DFT (PBE) predicts that NiCo3Sb2As6 (P2/m) has a lattice parameter along the a axis of 5.051 Å, a b-axis lattice constant of 3.390 Å, a lattice constant c of 12.07 Å and an angle between the a and c axes of the conventional cell of 91.20 °.
PBE+D3(BJ) gives molybdenum tungsten sulfide (Mo3WS8) (Imm2) ([001] axis strained uniaxially by -0.75%) a lattice parameter along the a axis of 3.155 Å, a b-axis lattice constant of 24.19 Å, a lattice constant c of 5.415 Å, a density of 5.851 g/cm3, a mean nearest-neighbor separation of 2.395 Å and a shortest center-to-vertex distance in the S coordination polyhedron of 2.393 Å.